Computed values

Q: What does TASK on r²SCAN geometries give for monoclinic β-Ga₂O₃ (C2/m) with 2.5% of the Ga atoms replaced by Ce (9.5×10²⁰ cm⁻³) (periodic array of neutral dopants, site beside 6 O, at the undoped r2SCAN lattice, no spin-orbit coupling) (remark: not checked against measurements; dopant states pin the Fermi level, so the carrier count is an estimate; the valence band edge is ill-defined)?
A: The mean energy of the lowest majority-spin Ce f level in the conduction band (above the valence band edge) is 4.57 eV, the bottom of the lowest majority-spin Ce f level in the conduction band (above the valence band edge) is 4.57 eV, the top of the lowest majority-spin Ce f level in the conduction band (above the valence band edge) is 4.57 eV, the filling of the lowest majority-spin Ce f level in the conduction band is 86 % and the share on Ce of the lowest majority-spin Ce f level in the conduction band is 98 %.

Task: estimate the TASK on r²SCAN geometries result for Ce-doped β-Ga₂O₃ (C2/m, 8.33% of Ga sites substituted, 3.2×10²¹ cm⁻³) (periodic array of neutral dopants, site beside 6 O, at the undoped r2SCAN lattice, no spin-orbit coupling) (remark: not checked against measurements; dopant states pin the Fermi level, so the carrier count is an estimate; the valence band edge is ill-defined).
Answer: mean energy of the lowest majority-spin Ce f level in the conduction band (above the valence band edge) 4.74 eV, bottom of the lowest majority-spin Ce f level in the conduction band (above the valence band edge) 4.70 eV, top of the lowest majority-spin Ce f level in the conduction band (above the valence band edge) 4.75 eV, filling of the lowest majority-spin Ce f level in the conduction band 91 % and share on Ce of the lowest majority-spin Ce f level in the conduction band 97 %